rhombohedral ZnSnAsP (R3m) / r2SCAN / EFG Vzz (Zn) 8.60 ×10²¹ V/m² / (Vxx − Vyy)/Vzz at the Zn site 0.00 / size of the Zn NMR quadrupolar coupling CQ 25.4 MHz / highest-frequency Zn NQR line 7.61 MHz / EFG Vzz (Sn) -10.7 ×10²¹ V/m² / (Vxx − Vyy)/Vzz at the Sn site 0.00